Simulation summary

We ran ωB97M-V//ωB97X-D3(BJ) on the gas-phase formation of Mo(C2H5)Cl4 and Al(C2H5)2Cl from MoCl5 and Al(C2H5)3 via ligand exchange (remark: not checked against measurements) and found that its enthalpy of reaction at 298 K is -123.6 kJ/mol, its Gibbs free energy change for the reaction at 100 °C and 1 bar is -122.1 kJ/mol, its Gibbs free energy change for the reaction at 200 °C and 1 bar is -122.2 kJ/mol, its Gibbs free energy change for the reaction at 300 °C and 1 bar is -122.3 kJ/mol and its Gibbs free energy change for the reaction at 400 °C and 1 bar is -122.6 kJ/mol.
We ran ωB97M-V//ωB97X-D3(BJ) on the gas-phase metathesis reaction Al(N(CH3)2)3 + Si2H6 ⟶ AlH(N(CH3)2)2 + CH3N(CH3)SiH2SiH3 (remark: not checked against measurements) and found that its enthalpy of reaction at 298 K is 34.9 kJ/mol, its Gibbs free energy change for the reaction at 100 °C and 1 bar is 20.4 kJ/mol, its Gibbs free energy change for the reaction at 200 °C and 1 bar is 16.7 kJ/mol, its Gibbs free energy change for the reaction at 300 °C and 1 bar is 13.0 kJ/mol and its Gibbs free energy change for the reaction at 400 °C and 1 bar is 9.3 kJ/mol.
When the gas-phase protolysis In(CH3)2I + HI → In(CH3)I2 + CH4 is calculated with ωB97M-V//ωB97X-D3(BJ), the enthalpy of reaction at 298 K is -155.5 kJ/mol, the Gibbs free energy change for the reaction at 100 °C and 1 bar is -149.8 kJ/mol, the Gibbs free energy change for the reaction at 200 °C and 1 bar is -148.1 kJ/mol, the Gibbs free energy change for the reaction at 300 °C and 1 bar is -146.2 kJ/mol and the Gibbs free energy change for the reaction at 400 °C and 1 bar is -144.1 kJ/mol.
We ran ωB97M-V//ωB97X-D3(BJ) on the gas-phase protolysis Ta(CH3)3Cl2 + CH3OH → Ta(CH3O)(CH3)2Cl2 + CH4 (remark: this method missed its lab check on transition metals' reaction enthalpies) and found that its enthalpy of reaction at 298 K is -175.0 kJ/mol, its Gibbs free energy change for the reaction at 100 °C and 1 bar is -169.1 kJ/mol, its Gibbs free energy change for the reaction at 200 °C and 1 bar is -167.2 kJ/mol, its Gibbs free energy change for the reaction at 300 °C and 1 bar is -165.3 kJ/mol and its Gibbs free energy change for the reaction at 400 °C and 1 bar is -163.2 kJ/mol.
We ran r2SCAN-D4//ωB97X-D3(BJ) on the gas-phase ligand exchange SiH3N(CH3)2 + SiH(CH3)3 → SiH4 + Si(CH3)3(N(CH3)2) (remark: not checked against measurements) and found that its enthalpy of reaction at 298 K is -12.5 kJ/mol.
When TiH(CH3)Cl2 + H2 → TiH2(CH3)Cl + HCl (gas-phase protonolysis) is calculated with PBE0-D3(BJ)//ωB97X-D3(BJ) (remark: the same calculation in ωB97M-V missed its lab check on transition metals' reaction enthalpies), the enthalpy of reaction at 298 K is 194.9 kJ/mol.
When the gas-phase insertion MoCl5 + GeH2 → Mo(GeH2Cl)Cl4 is calculated with CCSD(T)//ωB97X-D3(BJ) (remark: the same calculation in ωB97M-V missed its lab check on transition metals' reaction enthalpies; the bond is only partly broken in the product), the enthalpy of reaction at 298 K is -224.3 kJ/mol.
We ran r2SCAN-D4//ωB97X-D3(BJ) on the gas-phase ligand exchange Nb((CH3)3CN)(N(CH3)2)3 + Zn(C2H5)2 → Nb((CH3)3CN)(N(CH3)2)2(C2H5) + Zn(N(CH3)2)(C2H5) (remark: not checked against measurements) and found that its enthalpy of reaction at 298 K is 61.4 kJ/mol.
When the gas-phase protolysis GeH2(NH2)2 + NH3 → GeH(NH2)3 + H2 is calculated with ωB97M-V//ωB97X-D3(BJ), the enthalpy of reaction at 298 K is -14.1 kJ/mol, the Gibbs free energy change for the reaction at 100 °C and 1 bar is -3.0 kJ/mol, the Gibbs free energy change for the reaction at 200 °C and 1 bar is -0.6 kJ/mol, the Gibbs free energy change for the reaction at 300 °C and 1 bar is 1.3 kJ/mol and the Gibbs free energy change for the reaction at 400 °C and 1 bar is 2.9 kJ/mol.
We ran PW6B95-D3(BJ)//ωB97X-D3(BJ) on VOCl3 + HI → VOCl2I + HCl (gas-phase protonolysis) (remark: the same calculation in ωB97M-V missed its lab check on transition metals' reaction enthalpies) and found that its enthalpy of reaction at 298 K is -1.8 kJ/mol.
When WH(CH3)5 + H2 → WH2(CH3)4 + CH4 (gas-phase protonolysis) is calculated with ωB97M-V//ωB97X-D3(BJ) (remark: this method missed its lab check on transition metals' reaction enthalpies), the enthalpy of reaction at 298 K is -65.6 kJ/mol, the Gibbs free energy change for the reaction at 100 °C and 1 bar is -76.8 kJ/mol, the Gibbs free energy change for the reaction at 200 °C and 1 bar is -79.1 kJ/mol, the Gibbs free energy change for the reaction at 300 °C and 1 bar is -80.9 kJ/mol and the Gibbs free energy change for the reaction at 400 °C and 1 bar is -82.4 kJ/mol.
When the gas-phase formation of NbH2F3 and AlH2F from NbHF4 and AlH3 via ligand exchange is calculated with PBE0-D3(BJ)//ωB97X-D3(BJ) (remark: not checked against measurements), the enthalpy of reaction at 298 K is -12.0 kJ/mol.
When the gas-phase reaction CuI + (CH3)3CNH2 → Cu((CH3)3CNH) + HI is calculated with r2SCAN-D4//ωB97X-D3(BJ) (remark: the same calculation in ωB97M-V missed its lab check on transition metals' reaction enthalpies), the enthalpy of reaction at 298 K is 160.4 kJ/mol.
When the bimolecular gas-phase addition step HBr + OsO4 → OsO3(OH)Br is calculated with r2SCAN-D4//ωB97X-D3(BJ) (remark: not checked against measurements), the enthalpy of reaction at 298 K is 40.3 kJ/mol.
When the gas-phase abstraction TaI5 + GeH3 → TaI4 + GeH3I is calculated with PW6B95-D3(BJ)//ωB97X-D3(BJ) (remark: the same calculation in ωB97M-V missed its lab check on transition metals' reaction enthalpies; strong spin-orbit coupling is left out), the enthalpy of reaction at 298 K is -97.7 kJ/mol.
We ran PBE0-D3(BJ)//ωB97X-D3(BJ) on the gas-phase protolysis SiH3N(CH3)2 + CH3CH(CH3)OH → SiH2(N(CH3)2)(OCH(CH3)2) + H2 and found that its enthalpy of reaction at 298 K is -99.1 kJ/mol.
We ran r2SCAN-D4//ωB97X-D3(BJ) on the gas-phase protolysis Ru(EtCp)(dmpd) + HI → Ru(dmpd)I + EtCpH (EtCpH: 1-ethylcyclopentadiene, dmpd: 2,4-dimethylpentadienyl) (remark: the same calculation in ωB97M-V missed its lab check on transition metals' reaction enthalpies) and found that its enthalpy of reaction at 298 K is 114.0 kJ/mol.
When the gas-phase ligand exchange TiH3F + SiH4 → TiH4 + SiH3F is calculated with CCSD(T)//ωB97X-D3(BJ) (remark: not checked against measurements), the enthalpy of reaction at 298 K is 121.7 kJ/mol.
When the insertion channel of the gas-phase SiF2 + Nb(CH3)3Cl2 reaction leading to Nb(SiClF2)(CH3)3Cl is calculated with CCSD(T)//ωB97X-D3(BJ) (remark: the same calculation in ωB97M-V missed its lab check on transition metals' reaction enthalpies), the enthalpy of reaction at 298 K is -90.8 kJ/mol.
We ran ωB97M-V//ωB97X-D3(BJ) on the vapor-phase conversion of NbCl5 to Nb(CH3C(O)O)Cl4 by protonolysis with CH3C(O)OH (byproduct HCl) (remark: this method missed its lab check on transition metals' reaction enthalpies) and found that its enthalpy of reaction at 298 K is -34.6 kJ/mol, its Gibbs free energy change for the reaction at 100 °C and 1 bar is -24.9 kJ/mol, its Gibbs free energy change for the reaction at 200 °C and 1 bar is -22.2 kJ/mol, its Gibbs free energy change for the reaction at 300 °C and 1 bar is -19.7 kJ/mol and its Gibbs free energy change for the reaction at 400 °C and 1 bar is -17.2 kJ/mol.
We ran PW6B95-D3(BJ)//ωB97X-D3(BJ) on MoCl2F4 + HCl → MoCl3F3 + HF (gas-phase protonolysis) (remark: the same calculation in ωB97M-V missed its lab check on transition metals' reaction enthalpies) and found that its enthalpy of reaction at 298 K is 14.9 kJ/mol.
When the gas-phase oxidative addition Rh(EtCp)(CO) + CH3CH2I → Rh(C2H5)(EtCp)I(CO) is calculated with r2SCAN-D4//ωB97X-D3(BJ) (remark: the same calculation in ωB97M-V missed its lab check on transition metals' reaction enthalpies), the enthalpy of reaction at 298 K is -214.5 kJ/mol.
When the oxidative addition reaction Mo(CH2CHCHCH2)2 + NH3 → MoH(CH2CHCHCH2)2(NH2) in the gas phase is calculated with r2SCAN-D4//ωB97X-D3(BJ) (remark: the same calculation in ωB97M-V missed its lab check on transition metals' reaction enthalpies), the enthalpy of reaction at 298 K is -105.5 kJ/mol.
We ran r2SCAN-D4//ωB97X-D3(BJ) on the gas-phase formation of SiF3I and AlFI2 from SiF4 and AlI3 via ligand exchange (remark: not checked against measurements) and found that its enthalpy of reaction at 298 K is 45.6 kJ/mol.